Simulation summary

r2SCAN gives NiAs-type manganese monotelluride a bulk modulus of 54 GPa. When MnTe (P63/mmc) is measured, the bulk modulus is 54 GPa.